Simulation summary

crystal; system; theory; remark; result
Fe_6 cluster on β-Si3N4(10-10) with 4.5 NH2 and 4.5 NH groups per nm²; lowest form found, unreacted with the surface; rev-vdW-DF2; "the same calculation in r2SCAN+rVV10 missed its lab check; may include a change of the surface itself; rests on an intact structure that is metastable against reacting with the surface"; "binding energy per atom against isolated adatoms (positive if bound) 2.01 eV; energy to detach one atom as an isolated adatom 2.37 eV"
cluster of 2 antimony atoms on the bare (001) face of C54 TiSi2; lowest form found, including any reaction with the surface; r²SCAN+rVV10; "this method missed its lab check; it reacts with the surface, and a lower structure may well be missing; the thin slab distorts; the surface is metastable, as it has a lower form"; "binding energy per atom against isolated adatoms (positive if bound) -0.50 eV; binding energy per atom against free atoms (positive if bound) 3.68 eV"
cluster of 5 Sn atoms on a MoSe2 monolayer; lowest form found, unreacted with the surface; PBEsol; the same calculation in r2SCAN+rVV10 missed its lab check; "binding energy per atom against isolated adatoms (positive if bound) 1.70 eV; energy to detach one atom as an isolated adatom 2.35 eV; energy to split into adsorbed clusters of 3 and 2 atoms 2.68 eV"
2-atom W cluster on Si(100)-(2×1):H with one H on each dimer atom; lowest form found, including any reaction with the surface; HSE06+D3(BJ)//r²SCAN+rVV10; "the same calculation in r2SCAN+rVV10 missed its lab check; an atom lies within the surface; includes the cost of raising sunken adatoms to the surface; it reacts with the surface, and a lower structure may well be missing"; binding energy per atom against isolated adatoms (positive if bound) 0.25 eV
niobium cluster (n = 2) on a bare TiN(111) substrate with an titanium-terminated surface; lowest form found, unreacted with the surface; RPBE; "the same calculation in r2SCAN+rVV10 missed its lab check; the program warned about an electronic state; the slab's magnetism may be an artefact"; "binding energy per atom against isolated adatoms (positive if bound) 0.57 eV; energy to detach one atom as an isolated adatom 1.14 eV; energy per atom relative to the bulk metal 0.80 eV; binding energy per atom against free atoms (positive if bound) 5.58 eV"
antimony cluster (n = 3) on a bare WC(0001) substrate with an tungsten-terminated surface; lowest form found, unreacted with the surface; r²SCAN+rVV10; this method missed its lab check; "binding energy per atom against isolated adatoms (positive if bound) 0.05 eV; energy to detach one atom as an isolated adatom 0.23 eV; binding energy per atom against free atoms (positive if bound) 4.69 eV"
a 6-atom Re cluster on hydroxylated α-Al2O3(0001), with 15.3 bridging OH per nm²; lowest form found, unreacted with the surface; HSE06+D3(BJ)//r²SCAN+rVV10; "the same calculation in r2SCAN+rVV10 missed its lab check; rests on an intact structure that is metastable against reacting with the surface"; "binding energy per atom against isolated adatoms (positive if bound) 3.20 eV; binding energy per atom against free atoms (positive if bound) 4.02 eV; energy to split into adsorbed clusters of 4 and 2 atoms 7.04 eV"
Co_6/GaN(10-10) (clean surface); lowest form found, unreacted with the surface; HSE06+D3(BJ)//r²SCAN+rVV10; "the same calculation in r2SCAN+rVV10 missed its lab check; the intact adatom is only metastable"; binding energy per atom against isolated adatoms (positive if bound) 0.43 eV
In_3 on W(110)-(2×1)-O (0.5 ML, threefold hollow sites); lowest form found, unreacted with the surface; r²SCAN+rVV10; this method missed its lab check; "binding energy per atom against isolated adatoms (positive if bound) 0.10 eV; energy to detach one atom as an isolated adatom 0.14 eV; binding energy per atom against free atoms (positive if bound) 2.84 eV"
Fe_5/RuO2(110) (clean surface); lowest form found, unreacted with the surface; r²SCAN+rVV10; "this method missed its lab check; rests on an intact structure that is metastable against reacting with the surface; the slab's magnetism may be an artefact"; "binding energy per atom against isolated adatoms (positive if bound) 0.26 eV; energy to detach one atom as an isolated adatom 0.48 eV; energy per atom relative to the bulk metal 0.47 eV; binding energy per atom against free atoms (positive if bound) 4.42 eV; energy to split into adsorbed clusters of 3 and 2 atoms 0.65 eV"
Pd_5/TiC(100) (clean surface); lowest form found, unreacted with the surface; RPBE; the same calculation in r2SCAN+rVV10 missed its lab check; "binding energy per atom against isolated adatoms (positive if bound) 0.29 eV; energy to detach one atom as an isolated adatom 0.33 eV; binding energy per atom against free atoms (positive if bound) 2.84 eV; energy to split into adsorbed clusters of 3 and 2 atoms 0.45 eV"
supported Nb_2 cluster on bare m-HfO2(-111); lowest form found, unreacted with the surface; rev-vdW-DF2; "the same calculation in r2SCAN+rVV10 missed its lab check; rests on an intact structure that is metastable against reacting with the surface"; "binding energy per atom against isolated adatoms (positive if bound) 1.56 eV; energy to detach one atom as an isolated adatom 3.13 eV"
adsorbed Sb2 cluster on an α-cristobalite SiO2(101) slab with areal densities of 2.4 nm⁻² for OSi(CH3)3 and 2.4 nm⁻² for OH; lowest form found, unreacted with the surface; PBEsol; "the same calculation in r2SCAN+rVV10 missed its lab check; an atom lies within the surface; may include a change of the surface itself; includes the cost of raising sunken adatoms to the surface"; "binding energy per atom against isolated adatoms (positive if bound) 1.77 eV; energy to detach one atom as an isolated adatom 3.54 eV"
Re_2/NiAl(110) (clean surface); lowest form found, unreacted with the surface; r²SCAN+rVV10; this method missed its lab check; "binding energy per atom against isolated adatoms (positive if bound) 0.74 eV; energy to detach one atom as an isolated adatom 1.47 eV; energy per atom relative to the bulk metal 3.12 eV; binding energy per atom against free atoms (positive if bound) 4.84 eV"
supported Rh_2 cluster on bare m-WO3(001); lowest form found, unreacted with the surface; PBEsol; "the same calculation in r2SCAN+rVV10 missed its lab check; an atom lies within the surface"; "binding energy per atom against isolated adatoms (positive if bound) 0.04 eV; energy to detach one atom as an isolated adatom 0.07 eV; energy per atom relative to the bulk metal 2.72 eV; binding energy per atom against free atoms (positive if bound) 3.96 eV"
Zn4 on S-deficient monolayer MoS2 (freestanding, one S vacancy per 16 top S sites); lowest form found, unreacted with the surface; r²SCAN+rVV10; "this method missed its lab check; each separated part has a vacancy of its own"; "binding energy per atom against isolated adatoms (positive if bound) -0.14 eV; energy to detach one atom as an isolated adatom -0.34 eV; energy to split into adsorbed clusters of 2 and 2 atoms -0.53 eV"
Nb_5 on β-Mo2N-structured tetragonal W2N(001), bare surface; lowest form found, unreacted with the surface; r²SCAN+rVV10; "this method missed its lab check; rests on an intact structure that is metastable against reacting with the surface; the slab's magnetism may be an artefact; the surface is metastable, as it has a lower form"; "binding energy per atom against isolated adatoms (positive if bound) 0.68 eV; energy per atom relative to the bulk metal 0.45 eV; binding energy per atom against free atoms (positive if bound) 6.31 eV; energy to split into adsorbed clusters of 3 and 2 atoms 1.69 eV"
5-atom Nb cluster on the Rh(111) surface; lowest form found, unreacted with the surface; RPBE; the same calculation in r2SCAN+rVV10 missed its lab check; "binding energy per atom against isolated adatoms (positive if bound) -0.26 eV; energy to detach one atom as an isolated adatom -0.14 eV; energy per atom relative to the bulk metal 0.28 eV; binding energy per atom against free atoms (positive if bound) 6.11 eV; energy to split into adsorbed clusters of 3 and 2 atoms -0.27 eV"
supported Pt_6 cluster on 1L PtSe2 (1T polytype); lowest form found, unreacted with the surface; HSE06+D3(BJ)//r²SCAN+rVV10; "the same calculation in r2SCAN+rVV10 missed its lab check; rests on an intact structure that is metastable against reacting with the surface"; "binding energy per atom against isolated adatoms (positive if bound) 1.05 eV; binding energy per atom against free atoms (positive if bound) 3.96 eV; energy to split into adsorbed clusters of 4 and 2 atoms 2.14 eV"
a 6-atom Ni cluster on Ir(111); lowest form found, unreacted with the surface; RPBE; the same calculation in r2SCAN+rVV10 missed its lab check; "binding energy per atom against isolated adatoms (positive if bound) 0.29 eV; energy to detach one atom as an isolated adatom 0.38 eV; energy per atom relative to the bulk metal 0.33 eV; binding energy per atom against free atoms (positive if bound) 3.80 eV; energy to split into adsorbed clusters of 4 and 2 atoms 0.85 eV; energy to split into adsorbed clusters of 3 and 3 atoms 0.64 eV"
a 6-atom Re cluster on monolayer MoTe2; lowest form found, unreacted with the surface; rev-vdW-DF2; "the same calculation in r2SCAN+rVV10 missed its lab check; an atom lies within the surface; includes the cost of raising sunken adatoms to the surface; rests on an intact structure that is metastable against reacting with the surface"; "binding energy per atom against isolated adatoms (positive if bound) 0.27 eV; energy to detach one atom as an isolated adatom 2.04 eV"
Bi_n (n = 4) on bare rutile-phase TiO2(110); lowest form found, unreacted with the surface; HSE06+D3(BJ)//r²SCAN+rVV10; "the same calculation in r2SCAN+rVV10 missed its lab check; depends on the slab's thickness"; "binding energy per atom against isolated adatoms (positive if bound) 1.28 eV; binding energy per atom against free atoms (positive if bound) 2.45 eV; energy to split into adsorbed clusters of 2 and 2 atoms 2.12 eV"
a 4-atom Mn cluster on Ru(0001), with a quarter layer of O in hcp hollows (2×2); lowest form found, unreacted with the surface; r²SCAN+rVV10; "this method missed its lab check; a larger cell may hold a lower, longer shape; rests on an intact structure that is metastable against reacting with the surface; the slab's magnetism may be an artefact"; "binding energy per atom against isolated adatoms (positive if bound) 0.22 eV; energy to detach one atom as an isolated adatom 0.18 eV; binding energy per atom against free atoms (positive if bound) 3.44 eV; energy to split into adsorbed clusters of 2 and 2 atoms 0.17 eV"
a 6-atom Mo cluster on bare hexagonal La2O3(0001); lowest form found, unreacted with the surface; r²SCAN+rVV10; this method missed its lab check; "binding energy per atom against isolated adatoms (positive if bound) 2.75 eV; energy to detach one atom as an isolated adatom 3.81 eV; energy per atom relative to the bulk metal 2.43 eV; binding energy per atom against free atoms (positive if bound) 3.56 eV; energy to split into adsorbed clusters of 4 and 2 atoms 3.69 eV; energy to split into adsorbed clusters of 3 and 3 atoms 3.70 eV"